Computed values

Crystal, Functional, Remark, Result
CH2C(CH)OH* → CH2C(CH)O* + H* on Ru(0001), rev-vdW-DF2, this method missed its lab check, activation energy from the adsorbed reactant 0.66 eV
reaction Mo(CH2CHCH2)Cp(CO)2* → Mo(CH2CHCH2)(CO)2* + (Cp)* on Mo(110), optB88-vdW//rev-vdW-DF2, the same calculation in rev-vdW-DF2 missed its lab check; it probably has a faster way to split; DFT didn't follow the whole path, "activation energy from the adsorbed reactant 1.37 eV; transition-state level on the energy profile, with the gas-phase reactant as zero -3.48 eV"